DFT results

r²SCAN on HSE06 geometries predicts that the Zn_Si defect in beta-silicon nitride in P6₃/m, #176 (charge 0, spin 1, about Cs symmetry, nucleus: Zn with 4 N at 1.89 to 1.99 Å, part of the defect, 1.95 Å from the atom with the most spin) has an integrated spin magnetization in the atom's Voronoi volume of 0.037 electrons.
PBEsol on HSE06 geometries gives the Mg_Si defect in low quartz (silicon dioxide) (charge -1, spin 1/2, about C1 symmetry, nucleus: Si with 4 O at 1.57 to 1.64 Å, 3.99 Å from the atom with the most spin) (remark: HSE06, which gave the structure, may spread the hole too far) an integrated spin magnetization in the atom's Voronoi volume of 0.002 electrons.
PBEsol on HSE06 geometries predicts that the Ti_Hf defect in ordered Hf₀.₅Zr₀.₅O₂ in Pc, #7 (polar orthorhombic phase, Hf and Zr in alternate (001) planes, charge -1, spin 1/2, about C1 symmetry, nucleus: Zr with 7 O at 2.05 to 2.25 Å, 3.42 Å from the atom with the most spin) has an integrated spin magnetization in the atom's Voronoi volume of 0.010 electrons.
PBEsol on HSE06 geometries gives S on Si's site next to a vacancy of Si in diamond cubic Si in Fd-3m (charge -1, spin 1/2, about Cs symmetry, nucleus: Si with 4 Si at 2.36 to 2.38 Å, 6.24 Å from the atom with the most spin, mean of 2 alike) (remark: not a gapped ground state in this method; sensitive to the k-mesh) an integrated spin magnetization in the atom's Voronoi volume of 0.009 electrons.
PBEsol on HSE06 geometries gives the N_C-F_C complex in 4H-silicon carbide in P6₃mc, #186 (4H polytype, charge -1, spin 1/2, on the hexagonal site of C and the quasi-cubic site of C, about C1 symmetry, nucleus: F with 2 Si at 1.63 to 2.01 Å, part of the defect, 2.01 Å from the atom with the most spin) an integrated spin magnetization in the atom's Voronoi volume of 0.030 electrons.
DD-PBE0 on HSE06 geometries predicts that the v_Si-B_Si complex in zinc-blende Si₀.₅Ge₀.₅ (an ordered alloy, charge -1, spin 1, about Cs symmetry, nucleus: Si with 4 Ge at 2.40 to 2.41 Å, 6.19 Å from the atom with the most spin, mean of 2 alike) has an integrated spin magnetization in the atom's Voronoi volume of 0.018 electrons.
PBEsol on HSE06 geometries gives the v_O-F_O complex in monoclinic zirconium oxide (charge 0, spin 1/2, on the O site with 4 Zr at a mean 2.21 Å and the O site with 3 Zr at a mean 2.09 Å, about C1 symmetry, nucleus: Zr with 6 O at 2.09 to 2.26 Å, 3.34 Å from the atom with the most spin) an integrated spin magnetization in the atom's Voronoi volume of 0.139 electrons.
PBEsol on HSE06 geometries gives the v_N defect in sinoite (disilicon dinitride oxide) (charge -2, spin 1/2, about C1 symmetry, nucleus: Si with 1 O at 1.68 Å, 2 N at 1.78 to 1.82 Å and 1 Si at 2.36 Å, 2.36 Å from the atom with the most spin) an integrated spin magnetization in the atom's Voronoi volume of 0.133 electrons.